Computed values

BN (F-43m), Be on B's site next to a vacancy of B, in its lowest form at each charge
functional: HSE06
remark: the pair may not be bound; not checked against measurements
relaxation volume in charge state -2 with the Fermi level at the valence band maximum: 4.8 Å³
relaxation volume ΔV_rel of the -2 charge state, Fermi energy at the conduction band edge: 3.7 Å³
biaxial strain coefficient of the defect formation energy ((001) plane, tensile positive), lowest value over all orientations, charge state -2, Fermi energy at the valence-band edge: -234 meV/%
upper bound over defect orientations of the formation energy change per unit tensile biaxial strain in the (001) plane, charge -2, Fermi level at VBM: -137 meV/%
lowest slope of formation energy vs. tensile strain among defect orientations, uniaxial stress along [110], charge -2, Fermi level at the valence band maximum: -159 meV/%
max. dE_f/dε over orientations (uniaxial stress ∥ [110], tensile ε > 0, q = -2, E_F = E_VBM): -52 meV/%

4H-SiC (P63mc), Hg on Si's site, 4H polytype, charge +1, spin 3/2, on the hexagonal site of Si, about C3v symmetry, nucleus: Si with 4 C at 1.88 to 1.89 Å, 3.36 Å from the atom with the most spin, mean of 3 alike
functional: PBEsol on HSE06 geometries
remark: the isotropic part lacks core polarization
²⁹Si isotropic hf coupling (A_xx + A_yy + A_zz)/3: 1.39 MHz
²⁹Si anisotropic hyperfine parameter b (with A∥ = a + 2b): -0.09 MHz

amorphous indium gallium zinc oxide with an atomic ratio of In:Ga:Zn = 1:1:2, Zn atom (bonded to 4 O; 3.31 Å from the defect) at interstitial H (charge +1; as a hydroxyl; nearest metals Ga at 2.5 Å, Zn at 2.6 Å, Ga at 2.7 Å, In at 2.7 Å and In at 2.8 Å)
functional: HSE06 on r2SCAN geometries
remark: such values missed their lab check; a learned potential made the glass; includes a lasting rearrangement of the glass; the sign means little, as η is near 1
C_Q (e²qQ/h) of ⁶⁷Zn: -21.6 MHz

bixbyite yttrium oxide, Sb on the Y site, on the Y site with 6 O neighbours at a mean 2.28 Å, net spin 1 μB at charge -1 and 0 μB at charge -2
functional: HISS + one-dimensional multiphonon theory with HSE06 coupling
remark: one charge is never the lowest (negative U); such values missed their lab check badly, and real capture can be far faster
direct multiphonon electron capture cross-section at 300 K, charge state -1: 1.2e-17 cm²

V_O defect in the interface region of HfO2 on GaN(0001), 0.8 Å into the amorphous HfO2 from interface 1, the Ga face, (0001), of GaN against HfO2, at a site bonded to 1 Ga + 2 Hf
functional: HSE06
remark: one site in one model; this method missed its lab check
Fermi-contact term A_iso for Ga-69, atom of highest spin density, q = +1: 1152.1 MHz

Si(100)-(2×1), with one H on each dimer atom, etch step Cl2(g) → Cl (held as an anion, near the surface but with no covalent bond to it) + Cl (on its neighbour Si), with the surface's Si-Si parted (the first reaction of Cl2 near the Si-Si back bond of (*Si)2(*SiH)SiCl), 1.18 nm² cell
functional: transition-state theory on r2SCAN+rVV10
remark: this method missed its lab check on barriers; a lower path may exist; a structure isn't fully relaxed; another bond may react more easily
base-10 logarithm of the forward rate per unoccupied site in s⁻¹, from the gas at 1 Torr, 25 °C: -2.7
base-10 logarithm of the forward rate per unoccupied site in s⁻¹, from the gas at 1 Torr, 250 °C: -0.4
base-10 logarithm of the forward rate per unoccupied site in s⁻¹, from the gas at 1 Torr, 600 °C: 1.0
lg(k/s⁻¹) at 25 °C, reactant already adsorbed: 3.1
lg(k/s⁻¹) at 250 °C, reactant already adsorbed: 7.0
lg(k/s⁻¹) at 600 °C, reactant already adsorbed: 9.1

clean monoclinic ZrO2(-111) surface, surface Zr atom (bonded to 7 O, and to O of the adsorbate; 1.4 Å below the adsorbate-free surface's top heavy atom) beside reacted SiMe3(OMe) (split into C3H9Si (on O) and CH3O (on Zr)), coverage 0.75 per nm²
functional: PBEsol ΔSCF on r2SCAN+rVV10 geometries
remark: its lab check passed, but had no case like this; other products may be lower; less sure for a transition metal in a compound
Zr 3d5/2 core-level shift with respect to the substrate line: -0.29 eV

aqueous-phase oxidation of the Si-Si bond of SiH3-SiH3 (Si cluster model) by H2O2, 4 further explicit waters, etchant at 1 mol/L, multistep oxidation
functional: DLPNO-CCSD(T)/CBS//B3LYP-D4 plus ωB97M-V/SMD solvation
remark: this method missed its lab check; the change with temperature is unreliable
log10 of the Eyring rate constant per bond (s⁻¹) at 80 °C and 1 M etchant: -7.5

P21/c monoclinic phase of Hf0.5Zr0.5O2 with Y dopants on 12.5% of cation sites and W co-dopants on 6.25%, stress-free, one quasi-random Hf13Zr13Y4W2O64 cell
functional: PBEsol
remark: not checked against measurements
ΔE vs. Pca2_1: -47.9 meV per formula unit

amorphous Ga-Zn oxide (Ga:Zn = 1:1), O atom (bonded to 2 Ga and 2 Zn at 1.83 to 2.47 Å), defect-free, quenched sample 8
functional: r2SCAN
remark: such values missed their lab check; a learned potential made the glass
C_Q (e²qQ/h) of ¹⁷O: 4.87 MHz
electric-field-gradient (EFG) asymmetry η: 0.62

rhombohedral lanthanum aluminate (No. 167), H–F complex (H_i–F_O), charge 0, C1 symmetry, atom: the defect's F, with 1 Al, 1 H and 2 La as neighbours
functional: r2SCAN
on-site force constant along the stiffest axis (all other atoms fixed): 13.8 eV/Å²
middle eigenvalue of the on-site force-constant matrix with all other atoms held fixed: 11.3 eV/Å²
smallest eigenvalue of the on-site force-constant matrix with all other atoms held fixed: 7.27 eV/Å²

reaction Ir(CH2CHCHCH2)(Cp)* + O* → Ir(CH2CHCHCH2)* + cyclo[CH(O)CHCHCHCH]* on Ir(211)
functional: harmonic transition-state theory on rev-vdW-DF2
remark: this method missed its lab check on barriers; the path may rise further; a lower minimum lies just before the saddle; only an estimate, as no saddle converged
log10 of the site-normalized forward rate constant in s⁻¹ at unit coverages, 200 °C: -10.7
log10 of the site-normalized forward rate constant in s⁻¹ at unit coverages, 300 °C: -6.6
log10 of the site-normalized forward rate constant in s⁻¹ at unit coverages, 400 °C: -3.7